* Ga$_{3}$Se$_{4}$ (space group P-43m), neutral C interstitial defect, supercell of 28 atoms, under selenium-rich conditions: PET-OMat-S (machine-learned potential) defect formation energy 2.50 eV
* CuMnSnSe4 (space group Imma), neutral Cu vacancy, 28-atom cell, from the pure elements: HSE06 hybrid DFT (remark: doubtful: it includes the strain energy of another functional's geometry) defect formation energy 0.84 eV
* Ba$_{3}$Pt$_{7}$Cu$_{2}$ (space group R-3m), neutral Pt monovacancy (7-fold site), relative to the pure elements, supercell of 36 atoms: WC (remark: doubtful: it includes the strain energy of another functional's geometry) defect formation energy 2.08 eV
* double perovskite Ca$_{2}$OsInO$_{6}$, neutral O monovacancy (next to 1 Ca, 1 In and 1 Os), relative to the pure elements, supercell of 40 atoms: HSE06 hybrid DFT (remark: not the ground state; doubtful: it includes the strain energy of another functional's geometry) defect formation energy 4.49 eV
* La$_{4}$HfZrO$_{10}$ (space group Amm2), neutral Hf interstitial, relative to the pure elements, supercell of 48 atoms: r2SCAN meta-GGA defect formation energy 2.01 eV
* WMo$_{11}$ (space group Immm), neutral Mo monovacancy (site 3 of 5), supercell of 24 atoms, under molybdenum-rich conditions: r²SCAN+SOC defect formation energy 3.32 eV
* MgLa4Zn (space group P4/mmm), neutral Zn vacancy, 24-atom cell, from the pure elements: r²SCAN+SOC (remark: doubtful: it includes the strain energy of another functional's geometry) defect formation energy 1.18 eV
* Sn$_{2}$Ge$_{7}$C$_{3}$ (space group Cm), neutral Ge monovacancy (site 1 of 7), relative to the pure elements, supercell of 48 atoms: BEEF-vdW (remark: doubtful: it includes the strain energy of another functional's geometry) defect formation energy 1.13 eV
* ZrTiSn (space group P31m), neutral Ti-on-Zr antisite, 27-atom cell, from the pure elements: r2SCAN meta-GGA defect formation energy 0.74 eV
* Sr$_{2}$In$_{2}$Al (space group C2/m), neutral H interstitial defect, relative to the pure elements, supercell of 30 atoms: SOGGA11 (remark: doubtful: it includes the strain energy of another functional's geometry) defect formation energy 0.15 eV
* ordered Hf$_{0.6}$Ti$_{0.4}$Se$_{2}$ (space group P-3m1), neutral Hf monovacancy (site 1 of 2), relative to the pure elements, supercell of 45 atoms: rVV10 defect formation energy 6.50 eV
* Sr$_{2}$TeBr$_{2}$ (space group R-3m), neutral H interstitial defect, relative to the pure elements, supercell of 35 atoms: r²SCAN+D4 defect formation energy 1.76 eV
* Gd$_{2}$ZnO$_{4}$ (space group C2/m), neutral Gd monovacancy (site 2 of 2), relative to the pure elements, supercell of 28 atoms: DFT (PBEsol) defect formation energy 12.95 eV
* BaAl$_{2}$Sn$_{2}$ (space group I4/mmm), neutral Sn-on-Al antisite defect, relative to the pure elements, supercell of 25 atoms: PET-OMat-S (machine-learned potential) defect formation energy 0.30 eV
* Zn$_{3}$InAlSe$_{6}$ (space group R3), neutral Zn monovacancy, relative to the pure elements, supercell of 33 atoms: SCAN+rVV10 (remark: doubtful: it includes the strain energy of another functional's geometry) defect formation energy 2.51 eV
* YCuAs2 (space group C2/m), neutral O interstitial, 32-atom cell, from the pure elements: HSE06 hybrid DFT (remark: doubtful: it includes the strain energy of another functional's geometry) defect formation energy -1.85 eV
* ZrSeTe, neutral Te-on-Se antisite defect in a sheet, relative to the pure elements, supercell of 48 atoms: r2SCAN meta-GGA defect formation energy 0.80 eV
* BaNi$_{4}$Au$_{8}$ (space group I4/mmm), neutral B interstitial defect, relative to the pure elements, supercell of 26 atoms: SCAN+rVV10 (remark: doubtful: it includes the strain energy of another functional's geometry) defect formation energy 0.46 eV
* Zr$_{4}$As$_{3}$ (space group I-43d), neutral Zr monovacancy, supercell of 28 atoms, under zirconium-rich conditions: DFT-LDA (remark: doubtful: it includes the strain energy of another functional's geometry) defect formation energy 1.99 eV
* Sc$_{4}$Ga$_{3}$Ge (space group Pmm2), neutral Ge-on-Sc antisite defect (next to 6 Ga and 1 Ge), relative to the pure elements, supercell of 32 atoms: DFT (PBEsol) defect formation energy 2.16 eV
* W4MoS7Se3 (space group Cm), neutral W interstitial, 30-atom cell, from the pure elements: PET-OMAD-S (machine-learned potential) (remark: doubtful: it includes the strain energy of another functional's geometry) defect formation energy 3.54 eV
* Ag$_{4}$Cu (space group I4/mmm), neutral Ag monovacancy (next to 8 Ag and 4 Cu), supercell of 25 atoms, under copper-rich conditions: r²SCAN+SOC defect formation energy 1.09 eV
* RbKPb2As2 (space group P3m1), neutral K vacancy, 24-atom cell, from the pure elements: HSE06 hybrid DFT (remark: doubtful: it includes the strain energy of another functional's geometry) defect formation energy 1.91 eV
* In$_{6}$N$_{3}$PAs$_{2}$ (space group Cm), neutral In monovacancy (site 6 of 6), relative to the pure elements, supercell of 36 atoms: r2SCAN meta-GGA defect formation energy 2.81 eV